Computed values

r2SCAN gives MgSnN2 in Pna21 a largest longitudinal piezoelectric stress constant of 1.31 C/m2, a highest longitudinal piezoelectric charge constant d of 8.8 pC/N, a max. shear d coefficient of 11.2 pC/N, a hydrostatic d coefficient magnitude of 1.1 pC/N, a longitudinal piezoelectric g constant maximised over direction of 81.1 mV m/N and a max. thickness-mode k² of 7.8 %.
r2SCAN + spin-orbit coupling gives p-type transport in BaCu₂P₄ (barium copper phosphide) in Fddd (remark: The undoped crystal's own electrons and holes change the coefficient by 10 μV/K or more up to 10²¹ per cm³ at 300 K, up to 10²¹ at 600 K and up to 10²¹ at 900 K, and the second set's often at heavier doping and lower temperature too. Those values, of which some even have their sign reversed, hang on the overlap, and on giving electrons and holes the same relaxation time. r2SCAN can close a real gap. HSE06 gives these bands no gap) a 600 K Seebeck coefficient when doped to 1e+18 carriers per cubic centimeter of 1 μV K⁻¹, a 600 K Seebeck coefficient when doped to 1e+19 carriers per cubic centimeter of 1 μV K⁻¹, a 600 K Seebeck coefficient when doped to 1e+20 carriers per cubic centimeter of 5 μV K⁻¹ and a 600 K Seebeck coefficient when doped to 1e+21 carriers per cubic centimeter of 29 μV K⁻¹.
HSE06 + spin-orbit coupling gives electron transport in K2NiF4-type Rb₂MgF₄ in I4/mmm a 900 K Seebeck coefficient when doped to 1e+18 carriers per cubic centimeter of -549 μV K⁻¹, a 900 K Seebeck coefficient when doped to 1e+19 carriers per cubic centimeter of -352 μV K⁻¹ and a 900 K Seebeck coefficient when doped to 1e+20 carriers per cubic centimeter of -167 μV K⁻¹.
HSE06 + spin-orbit coupling gives p-type transport in KC₆O₃NH₂Cl₂ in P1̄ a 600 K Seebeck coefficient when doped to 1e+18 carriers per cubic centimeter of 690 μV K⁻¹, a 600 K Seebeck coefficient when doped to 1e+19 carriers per cubic centimeter of 491 μV K⁻¹, a 600 K Seebeck coefficient when doped to 1e+20 carriers per cubic centimeter of 293 μV K⁻¹ and a 600 K Seebeck coefficient when doped to 1e+21 carriers per cubic centimeter of 100 μV K⁻¹.
HSE06 + spin-orbit coupling gives electron transport in SrCaTi₂O₆ (strontium calcium titanium oxide) in Pmc2₁ a maximum S²σ/τ at 300 K for abs(S) ≥ 100 μV/K of 24 ×10¹⁰ W/(m K² s).
HSE06 gives glaserite-type K₃YbV₂O₈ a high-frequency dielectric constant ε∞ of 3.08, a refr. index of 1.75, an optical birefringence of 0.007, a sub-bandgap reflectance of 0.075 and an αe of 21.9 Å³ per formula unit.
r2SCAN predicts that W2C in P-31m has a minimum tungsten–carbon bond distance d_min of 2.10 angstrom.
r2SCAN+rVV10 predicts that BaB₂Se₄ in Cc (at 600 K) has a third- to second-order force ratio F3/F2 in percent at classical thermal displacements of 22, a four-phonon scattering as a percentage of all scattering of heat-carrying phonons of 23 and a percentage of κ_lat carried by phonon coherences of 33.
r2SCAN predicts that MgTeO₄ in P2/c (at 600 K) has a phonon frequency below which 50% of the heat is carried of 87 cm-1 and a phonon frequency below which 90% of the heat is carried of 312 cm-1.
r2SCAN predicts that BaRu(AsO₄)₂ in P3̄ has a phonon cut-off frequency ν_max of 898 cm-1, a phonon band centre of 378 cm-1, a Debye temperature from the mean phonon frequency of 726 K, a widest phononic band gap of 155 cm-1, a zero-point energy (ZPE) of 70.4 meV per atom and a constant-volume specific heat capacity at 298 K of 0.429 kJ/(kg K).
r2SCAN + spin-orbit coupling predicts that electron transport in K₂H₇P₃O₉ in P1̄ has a maximum power factor per unit relaxation time (PF/τ) at 300 K of 8.1 ×10¹⁰ W/(m K² s), a maximum power factor per unit relaxation time (PF/τ) at 600 K of 8.6 ×10¹⁰ W/(m K² s) and a maximum power factor per unit relaxation time (PF/τ) at 900 K of 8.8 ×10¹⁰ W/(m K² s).
r2SCAN predicts that Sc₄AsTe₃ in Cmmm has a phonon cut-off frequency ν_max of 254 cm-1, a phonon band centre of 147 cm-1, a Debye temperature from the mean phonon frequency of 282 K, a widest phononic band gap of 0 cm-1, a zero-point energy (ZPE) of 27.4 meV per atom and a constant-volume specific heat capacity at 298 K of 0.298 kJ/(kg K).